First-principles data

H-terminated Si(001)-(2×1) with nonrebonded SB steps, reaction Ge2H6(g) + H* → GeH3* + GeH4(g) (exchange with a surface group; the molecule's Ge atom gives one of its own H atoms to the leaving group, and takes the surface's) at a surface Si atom at a step's edge, cell cross-section 4.73 nm² parallel to the surface by transition-state theory on r2SCAN+rVV10 (remark: not checked against measurements) => log10 of the rate in s⁻¹ per unoccupied site for gas-phase reactant at 1 Torr crossing the barrier at 400 °C -6.4, log10 of the rate in s⁻¹ per unoccupied site for gas-phase reactant at 1 Torr crossing the barrier at 600 °C -4.1, log10 of the rate in s⁻¹ per unoccupied site for gas-phase reactant at 1 Torr crossing the barrier at 800 °C -2.7, log10 of the rate in s⁻¹ per unoccupied site for gas-phase reactant at 1 Torr crossing the barrier at 1000 °C -1.7, lg(k/s⁻¹), adsorbed state → TS, at 400 °C 2.1, lg(k/s⁻¹), adsorbed state → TS, at 600 °C 4.7
amorphous SiO2 with 4.1 Si-CH3 per nm², etch step (*O)2Si(CH3)2 + HF(g) → (*O)2SiF(CH3) + CH4(g) (HF replacing CH3), at the Si that starts bonded to O at 1.64, O at 1.65, C at 1.84 and C at 1.85 Å, whose 1.84 Å bond breaks, 1.45 nm² cell by transition-state theory on r2SCAN+rVV10 (remark: this method missed its lab check on barriers; may include the release of crowding strain; one patch of a glass that a learned potential made; one site of one small amorphous model) => log10 of the forward rate per vacant site (s⁻¹) from the gas at a reactant partial pressure of 1 Torr and 25 °C -20.0, log10 of the forward rate per vacant site (s⁻¹) from the gas at a reactant partial pressure of 1 Torr and 250 °C -10.4, log10 of the forward rate per vacant site (s⁻¹) from the gas at a reactant partial pressure of 1 Torr and 600 °C -5.2, log₁₀[k(25 °C)/s⁻¹] for reaction from the adsorbed complex -17.2, log₁₀[k(250 °C)/s⁻¹] for reaction from the adsorbed complex -4.9, log₁₀[k(600 °C)/s⁻¹] for reaction from the adsorbed complex 1.7